Computed values

## Ir(111), with a quarter layer of O in fcc hollows (2×2), B atom (bonded to 3 H, and to 3 Ir of the surface) of intact adsorbed BH3, coverage 0.98 per nm²
PBEsol ΔSCF on r²SCAN+rVV10 geometries results
remark: not checked against measurements; at best metastable, as a reacted form is lower
core-level B 1s binding-energy shift (relative to B bonded to 3 H in gaseous BH3, after adding the adsorbate-free surface's work function): -3.12 eV

## isolated system of one neutral fluorine atom and one neutral magnesium atom, lowest-energy spin-unrestricted solution found
scalar-relativistic r²SCAN results
net number of unpaired spins (0.9 Å apart): 1
net number of unpaired spins (1 Å apart): 1
net number of unpaired spins (1.1 Å apart): 1
net number of unpaired spins (1.2 Å apart): 1
net number of unpaired spins (1.3 Å apart): 1
net number of unpaired spins (1.4 Å apart): 1

## atomic H coadsorbed with 7.5 preadsorbed CO per nm² on Ru(0001), supercell area of 1.59 nm²
RPBE//rev-vdW-DF2 results
remark: the same calculation in rev-vdW-DF2 missed its lab check on clean surfaces; the clean surface's cell may differ in width
change in adsorption energy from the clean surface (positive if weaker): 0.19 eV

## zinc oxide (ZnO), Sn_{Zn}-H_{i} complex, charge +1, atom: O with 1 H at 0.98 Å and 3 Zn at 2.03 to 2.04 Å, 1.0 Å from the defect
r²SCAN ΔSCF results
remark: such values missed their lab check
core-level O 1s binding-energy shift (relative to the perfect crystal): 1.69 eV
initial-state part of the O 1s shift (relative to the perfect crystal): 1.18 eV
final-state (screening) part of the O 1s shift (relative to the perfect crystal): 0.51 eV

## a-In-Ga-O (cation ratio In:Ga = 3:1), O atom (bonded to 3 In and 1 Ga; 2.64 Å from the defect) at an O vacancy (charge +2; the missing O was bonded to 1 In and 2 Ga; nearest metals Ga at 2.1 Å, In at 2.3 Å, Ga at 2.8 Å, In at 3.4 Å and Ga at 3.4 Å)
HSE06 on r²SCAN geometries results
remark: such values missed their lab check; a learned potential made the glass; includes a lasting rearrangement of the glass
quadrupole coupling C_Q of ¹⁷O: 2.93 MHz

## 4H-silicon carbide, C_{Si}-Si_{C} complex, 4H polytype, charge 0, Cs symmetry, local vibrational mode: the highest of 4
HSE06 at r²SCAN's lattice results
remark: may lie within the host's longitudinal optical band
harmonic wavenumber: 995 cm-1

## clean (111) surface of platinum, one impact of a neutral 6.8 eV Xe atom, 30° off-normal incidence, aimed along a line 1.53 Å from one top-layer Pt atom and 1.72 Å from another, substrate temperature 0 K, depths relative to the highest substrate atom, negative above it
r²SCAN molecular dynamics results
remark: one trajectory, not a mean
depth of the projectile (at 1.3 fs): -4.23 Å
depth of the projectile (at 24 fs): -3.61 Å
depth of the projectile (at 44.4 fs): -3.04 Å
depth of the projectile (at 65.1 fs): -2.48 Å
depth of the projectile (at 87.5 fs): -1.95 Å
depth of the projectile (at 92.8 fs): -1.87 Å

## β-Si3N4(0001) with 6.0 OH and 6.0 NH per nm², carrying the product of O-H* + MoOF4 → O-MoOF3* + HF, reaction MoOF3* + H2 → MoHF3(OH)*, surface cell area 1.50 nm²
r²SCAN+rVV10 results
remark: the precursor's own reaction is doubtful; the slab has a lower form
H-O distance at the transition state (a bond that the reaction forms): 1.14 Å
Mo-H distance at the transition state (a bond that the reaction forms): 1.87 Å
H-H distance at the transition state (a bond that the reaction breaks): 1.22 Å
lower bound on the transition state's imaginary frequency: 1315 cm-1

## the reaction cyclo[CCHCHCHCHCH]* → cyclo[CCCHCHCHCH]* + H* on Rh(211)
harmonic transition-state theory on optB88-vdW//rev-vdW-DF2 results
remark: the same calculation in rev-vdW-DF2 missed its lab check on barriers
log10 of the forward rate constant in s⁻¹ (200 °C): 5.8
log10 of the forward rate constant in s⁻¹ (300 °C): 7.1
log10 of the forward rate constant in s⁻¹ (400 °C): 8.0
log10 of the backward rate constant in s⁻¹ (300 °C, per site at unit coverages): 7.3

## tetragonal (P42/nmc) ZrO2 with La on 6.25% of the cation sites and Nb on 6.25% of the cation sites, clamped to the polar phase's (001) plane at -2% biaxial strain, in its own lowest orientation, one quasi-random Zr28La2Nb2O64 cell
r²SCAN+rVV10 results
mean Born effective charge of La: 4.29 e
mean Born effective charge of Zr: 5.46 e
mean Born effective charge of Nb: 6.08 e
mean Born effective charge of O: -2.71 e

## clean tungsten (110) surface, reaction MoOF4 → MoF4* + O* at a full inhibitor layer of bis(dimethylamino)dimethylsilane (bound by SiMe2(NMe2)2 → SiC4H12N* + C2H6N*; 1.3 per nm²), surface cell area 1.48 nm²
rev-vdW-DF2//r²SCAN+rVV10 results
remark: not checked against measurements; from a constrained structure, not a true saddle; the top may be a constrained point on the way into the layer
transition-state energy (relative to the separated reactants): -1.00 eV
shift of the transition-state energy by the inhibitor (inhibited less uninhibited surface, each at its best site): 2.59 eV

## hydroxylated monoclinic ZrO2(-111), with 4.5 bridging OH per nm², reaction O-H* + Si(nPr)(OMe)3 → O-Si(nPr)(OMe)2* + MeOH (Si(nPr)(OMe)3 = trimethoxy(propyl)silane), 1.33 nm² cell
ωB97M-V//r²SCAN+rVV10 results
remark: r2SCAN+rVV10 missed its lab check on barriers
transition-state energy (relative to the separated reactants): -1.78 eV

## NbBr5(ads) on NbSi2(10-12) with Si termination
rev-vdW-DF2 results
remark: this method missed its lab check; some starts fell apart, so it may be short-lived
adsorption energy (negative if bound): -2.90 eV
formation energy (against Nb(s), HBr(g) and H2(g)): -6.55 eV

## alpha-quartz silica in P3_221, #154, V_{Si}, net magnetization 1 μB (q = -3), 0 μB (q = -4), metastable geometry for q = -3
hybrid DFT (HSE06) results
remark: an unsure charge correction; such barriers missed their lab check, and real ones can be far lower
classical capture barrier from the configuration-coordinate curves (electron capture at charge -3): 0.33 eV
Marcus capture barrier (electron capture at charge -3): 0.51 eV

## O vacancy with added H near the interface of orthorhombic Hf0.5Zr0.5O2(100) on amorphous SiO2, orthorhombic Hf0.5Zr0.5O2 side, distance to interface 1 = 0.3 Å
DFT (r2SCAN) results
remark: one site in one model; shallow levels aren't counted; the passivant doesn't stay bonded at the defect; includes a wider rearrangement of the stack; its depth differs with its charge
stable charge with the Fermi level at the VBM of orthorhombic Hf0.5Zr0.5O2: 3 e
stable charge with the Fermi level at the CBM of orthorhombic Hf0.5Zr0.5O2: -1 e

## 2H-WSe2 (space group P63/mmc) with Re replacing 4.17% of the W atoms (6.7×10²⁰ cm⁻³), bulk layered crystal, periodic array of neutral dopants, at the undoped r2SCAN+rVV10 lattice, site symmetry mm2, no spin-orbit coupling
TASK on r²SCAN+rVV10 geometries results
remark: not checked against measurements; another form is close in energy, and other methods may prefer it
calculated mean energy of the majority-spin impurity band in the gap (above the valence band edge): 0.93 eV
calculated bottom of the majority-spin impurity band in the gap (above the valence band edge): 0.73 eV
calculated top of the majority-spin impurity band in the gap (above the valence band edge): 1.03 eV
filling of the majority-spin impurity band in the gap: 100 %
share on Re of the majority-spin impurity band in the gap: 33 %
share on Re's neighbors of the majority-spin impurity band in the gap: 14 %